Calculations on an Ag dopant on a Zr site (AgZr) in monoclinic zirconium(IV) oxide (charge +2, spin 1/2, about C1 symmetry, nucleus: Zr with 7 O at 2.03 to 2.28 Å, 2.17 Å from the atom with the most spin) with DD-PBE0 on HSE06 geometries (remark: a lower, rearranged state exists; the isotropic part is numerically unsure by about 3 MHz; the isotropic part lacks core polarization) yield an a_iso(⁹¹Zr) of 11.1 MHz.